Simulation summary

Task: estimate the PBEsol result for ferroelectric orthorhombic hafnia ((001) in-plane biaxial strain of -3.6%).
Answer: strain energy 45.72 meV/atom and mean in-plane stress (negative in compression) -19.72 GPa

Task: estimate the SCAN result for Al₃PAs₂ (Imm2) (remark: doubtful: it includes the strain energy of another functional's geometry).
Answer: E_f -0.7 eV/atom

Task: estimate the SCAN result for Hf₂ZrTiO₈ (Pmm2).
Answer: hole conductivity effective mass (directional harmonic mean) 1.624 mₑ

Q: What does LAK give for BiAl3O6 (R3)?
A: The theoretical minimum direct band gap is 3.485 eV.